With HSE06, we obtain for the (001) face of ZnIr6Ti5 (Immm, no. 71) (12.3 Å thick) a theoretical electronic band gap of 0.00 eV.

With r2SCAN+SOC, we obtain for the (100) surface of MgHg2Se3 (Imm2) (4.3 Å film) (remark: doubtful: it includes the strain energy of another functional's geometry) a surface energy per unit area of 0.25 J/m².

Calculations on a slab model of the (110) surface of AlAg2Ti (ca. 8 Å thick, outermost titanium exchanged for tantalum) with PBEsol yield an electronic density of states near the Fermi level (within about 0.2 eV) of 0.648 states/eV per atom.

With PBEsol, we obtain for a neutral vacancy on the Al sublattice (site 1 of 6) in ordered Ga0.25Al0.75As (P3m1, no. 156) (64-atom supercell) (remark: doubtful) a net spin magnetisation per cell of 1.097 μB.

Calculations on a slab model of the (100) surface of Zn2BeTe3 (~8 Å slab cut parallel to {110} of the cubic parent structure, with Se occupying the outermost Te sites) with PBEsol yield an ionization potential (IP) of 5.44 eV.

With PBEsol, we obtain for substitutional As on the Te site in ZnFr2Te2 (C2/c, no. 15) (substituted fraction x = 1/12) a net spin magnetisation per cell of 1 μB and a maximum site-projected spin moment of 0.366 μB.

Calculations on neutral Sn on the Hf site in SnZr2HfSe8 (P-3m1, no. 164) (48-atom supercell, referenced to the pure elements) with rVV10 yield an energy of formation of 3.26 eV.

Calculations on K2PdNiH6 (P-3m1) with r2SCAN yield an E_form of -0.25 eV atom⁻¹.

With r2SCAN, we obtain for the (11-20) surface of AgInSe2 (R3m) (6.5 Å film) an ionization potential (IP) of 5.58 eV.

Calculations on the (10-10) face of ZnNi3Sc2 (P6_3/mmc, no. 194) (12.9 Å thick) with r2SCAN+rVV10 yield an electronic density of states near the Fermi level (within about 0.2 eV) of 0.673 states/eV per atom.

With MACE-MPA-0 (machine-learned potential), we obtain for a neutral vacancy on the P sublattice in Pt3SrP (Pm, no. 6) (30-atom supercell, referenced to the pure elements) an energy of formation of 3.17 eV.

Calculations on neutral Zn on the Si site in ZnRhIrSi (F-43m, no. 216) (64-atom supercell, referenced to the pure elements) with PBEsol yield an energy of formation of -0.14 eV.